Calculated properties

MoNb (space group P4/nmm) by PET-OMAD-S (machine-learned potential) -> elastic tensor component C44 47.72 GPa, ν_VRH 0.361, aggregate compressional wave velocity V_P 5.417 km/s, polycrystalline transverse sound velocity 2.527 km/s, Debye temperature from elastic wave velocities 334.0 K [experiment: Nb0.5Mo0.5 (alloy, bcc, Im-3m): Debye temperature 380 K (calorimetric)]
GeSiO4 (space group Pmmm), F substituting for O (next to 3 Ge), 1 in 32 by hybrid DFT (HSE06) -> calculated largest energy gap near the Fermi level 4.458 eV, calculated highest occupied to lowest unoccupied eigenvalue gap 0.000 eV
(100)-oriented GaPd2Sr2 surface (space group Immm), 4.3-Å-thick slab by rMGGAC -> electronic DOS in a window of about ±0.2 eV centered on the Fermi energy 0.549 states/eV per atom
(010)-oriented Ni5Ti surface (space group Cmmm), 21.1-Å-thick slab by MS-PBEl (remark: doubtful: it includes the strain energy of another functional's geometry) -> surface formation energy 2.29 J m-2
Hf5In3 (space group P63/mcm) by hybrid DFT (HSE06) -> electronic DOS in a window of about ±0.4 eV centered on the Fermi energy 0.615 states/eV per atom
In5P2AsSb2 (space group F222), germanium substituting for indium (next to 4 Sb), 1-in-15 replacement by MACE-MPA-0 (machine-learned potential) -> substitution energy E_sub 0.79 eV
AlCr6P (space group Pm-3), iron substituting for chromium, 1-in-24 replacement by hybrid DFT (HSE06) -> electronic DOS in a window of about ±0.4 eV centered on the Fermi energy 0.484 states/eV per atom
NiLaSrO4 (space group Cmcm), zirconium substituting for lanthanum, 1-in-4 replacement by DFT (r2SCAN) (remark: doubtful: the result may have an error that comes from the set-up or the analysis) -> ⟨d_NN⟩ (dopant site, 9-fold coordination) 2.388 angstrom
L12 Rh3Nb, palladium substituting for rhodium, 16.7% Pd-doped by WC -> electronic DOS in a window of about ±0.4 eV centered on the Fermi energy 0.646 states/eV per atom
Mo2La2O7 (space group I4_1/amd), sulfur substituting for oxygen (next to 4 La), 1-in-28 replacement by hybrid DFT (HSE06) (remark: doubtful: the cells may differ in a second way, such as a distortion that only some of them made, so their differences needn't come from the stated change) -> electronic DOS in a window of about ±0.4 eV centered on the Fermi energy 0.125 states/eV per atom, largest local spin magnetic moment μ_spin 1.398 Bohr magnetons
B2 InPd, scandium substituting for indium, 1-in-16 replacement by BEEF-vdW -> electronic DOS in a window of about ±0.4 eV centered on the Fermi energy 0.407 states/eV per atom
H8N2IBr (space group P4mm) by HSE06+D3 -> polycrystalline shear modulus in the Voigt-Reuss-Hill approximation 7.43 GPa, Young's modulus (Voigt–Reuss–Hill average) 18.39 GPa, H4NI–H4NBr mixing energy (P4/nmm endmembers as reference) 4.115 meV/atom, ν_VRH 0.237
Zn4PdPt (space group C2/m) by optB86b-vdW -> electronic DOS in a window of about ±0.2 eV centered on the Fermi energy 0.286 states/eV per atom
WTa2Zr2C5 (space group Cm) by hybrid DFT (HSE06) -> electronic DOS in a window of about ±0.4 eV centered on the Fermi energy 0.231 states/eV per atom
Sc2InAlN4 (space group P4mm) by DFT (r2SCAN) -> cell parameter a 3.166 angstrom, lattice constant c 8.827 angstrom
Ru3Te8 (space group R-3), neutral Ru interstitial, 33-atom cell, Ru-rich by SevenNet-0 (machine-learned potential) -> defect formation energy -0.96 eV
Cu6Ni2Ru3Co3 (space group Amm2) by SevenNet-0 (machine-learned potential) (remark: doubtful: it relaxed to a cell whose proportions differ from the given one's by over 8%) -> volume 12.1 Å³/atom
(101)-oriented ZnBaSe2 surface (space group P4_2/m), 8.5-Å-thick slab by DFT (PBEsol) -> surface formation energy 0.32 J m-2
Ge2SbSe3 (space group P2_1/m) by r²SCAN+rVV10 -> heat of formation -0.15 eV atom⁻¹
Na2RbCsS2 (space group P4mm), neutral vacancy on the sulfur sublattice (site 1 of 2), 48-atom cell, chemical potentials of the pure elements by hybrid DFT (HSE06) (remark: doubtful: it includes the strain energy of another functional's geometry) -> defect formation energy 4.35 eV
Nb3TiB4 (space group Pmm2), sulfur substituting for boron (site 4 of 4), 1-in-16 replacement by hybrid DFT (HSE06) -> electronic DOS in a window of about ±0.4 eV centered on the Fermi energy 0.190 states/eV per atom
Co3Ni3Cu (space group P63/m) by DFT (LDA) (remark: doubtful: it includes the strain energy of another functional's geometry) -> heat of formation 0.09 eV atom⁻¹
KB2SbO6 (space group R-3), titanium substituting for antimony, 1-in-4 replacement by DFT (r2SCAN) (remark: doubtful: two programs disagree under PBEsol) -> substitution energy E_sub -2.79 eV
BiPd9Hf2 (space group P4/mmm), neutral hafnium on the palladium site (site 2 of 4), 24-atom cell, chemical potentials of the pure elements by PET-OMAD-S (machine-learned potential) -> defect formation energy 1.65 eV